DFT results

AM05 run on hexagonal Ta₂Mn₃Au (#194) finished: density of states within about 0.4 eV of the Fermi level = 1.029 states/eV per atom
PBEsol+D3(BJ) run on cubic Na₃TeF (#221), S dopant on a Te site, 1 in 8 finished: calculated widest gap near the Fermi level = 2.342 eV, calculated gap between filled and empty levels = 2.342 eV